DFT results

| compound | symmetry | theory | result |
|---|---|---|---|
| La7Pd3 | P63mc | r2SCAN meta-GGA | G-modulus 11 GPa; Young's modulus of elasticity 31 GPa |
| LaFe4Co5Si4 | I4/mcm | r2SCAN meta-GGA | calculated E_gap 0.00 eV |